{"compound": "Sn3La6O2", "space_group": "Cmmm", "method": "r2SCAN meta-GGA", "ρ [g/cm3]": 6.03, "signed distance to the hull of all other phases (positive above) [meV/atom]": 153, "crystal binding energy relative to isolated atoms [eV atom⁻¹]": 5.13, "density of states at the Fermi level [per eV per atom]": 0.54}
{"compound": "MgLa4", "space_group": "I4/mmm", "method": "r2SCAN+rVV10", "ρ [g/cm3]": 5.51, "signed distance to the hull of all other phases (positive above) [meV/atom]": -5, "crystal binding energy relative to isolated atoms [eV atom⁻¹]": 3.80, "density of states at the Fermi level [per eV per atom]": 0.85}